DFT results

Q: What does r2SCAN give for RbTlAl2O4 (R3)?
A: The κ_ph,a (300 K, r2SCAN BTE) is 2.86 W m⁻¹ K⁻¹, the lattice contribution to the thermal conductivity along b at 300 K (Boltzmann transport, r2SCAN meta-GGA) is 2.86 W m⁻¹ K⁻¹, the κ_L along c at 300 K (r2SCAN-BTE) is 3.86 W m⁻¹ K⁻¹, the phonon mean free path at which the normalized cumulative κ_L reaches 0.5 (BTE with r2SCAN, T = 300 K) is 2.9 nm, the average lattice thermal conductivity κ_L at 300 K without isotope scattering (Boltzmann transport equation, r2SCAN) is 3.20 W m⁻¹ K⁻¹ and the relative weight of four-phonon processes in the scattering of heat-conducting phonons at 300 K (r2SCAN Boltzmann transport) is 14.5 %.

Q: What does r²SCAN+rVV10 give for CdGeS (Pmn21)?
A: The mean atomic volume is 24.2 A^3/atom.

Q: What does r²SCAN+rVV10 give for Bi3Po4 (R-3m)?
A: The mean atomic volume is 36.4 A^3/atom.

Q: What does r2SCAN give for VCoB3 (Cmcm) (spin-orbit: if heavy)?
A: The logarithmic average phonon frequency ω_log is 41.9 meV and the λ × mean-squared phonon energy from r2SCAN (SOC correction included, if any) is 579 meV².

Q: What does r2SCAN give for La3Mg (I4/mmm)?
A: The magnetization M is 0.00 μ_B/atom.

Task: estimate the Boltzmann equation in r²SCAN, with Mg's mass set to 9 result for MgZn3S4 (P-43m) (temperature: 300, mass of: Mg, mass: 9.0).
Answer: share of κ_lat due to interband phonon tunnelling at 300 K (r2SCAN, Boltzmann equation, mass substitution on one element) 1.17 %, Γ_4ph/Γ_total of heat-carrying phonons at 300 K (r2SCAN, BTE, mass of one element changed) 10.4 %, Λ_50 at 300 K (phonon BTE, r2SCAN, mass of one element changed) 277.2 nm, r2SCAN phonon thermal conductivity in the a direction at 300 K from Boltzmann transport theory with one element's mass artificially altered 17.06 W m⁻¹ K⁻¹, phonon thermal conductivity along the b axis at T = 300 K from r²SCAN Boltzmann transport calculations with the mass of one atomic species modified 17.06 W m⁻¹ K⁻¹ and lattice thermal conductivity along the c axis at 300 K (BTE, r2SCAN, one element's mass modified) 17.06 W m⁻¹ K⁻¹

Q: What does r²SCAN, Reuss's bound at 300 K give for La3Au3As4 (I-43d)?
A: The Reuss bulk modulus K_R at 300 K (r2SCAN) is 80.0 GPa.

Q: What does r2SCAN give for La3Al4O7 (C2/m)?
A: The mean atomic volume is 13.0 A^3/atom.

Task: estimate the phonons at Γ and the response to a field (r²SCAN+rVV10) result for Li2HgSnTe4 (I-42m) (temperature: 600, bands: hse06, carriers: electrons, doping: 19).
Answer: static relative permittivity supplied to AMSET 12.7 and effective polar phonon energy 11 meV

Q: What does r2SCAN give for Y9HgTaMo5O32 (P2)?
A: The bulk modulus B_0 is 115 GPa.

Task: estimate the anisotropic Eliashberg theory in r²SCAN result for TiVTc2 (P4/mmm).
Answer: T_c (anisotropic Eliashberg, r2SCAN, any SOC correction included) 0.8 K

Q: What does r2SCAN give for MgTeO4 (I-4) (no spin)?
A: The D_calc is 2.73 g/cm^3 and the E_coh is 4.08 eV atom⁻¹.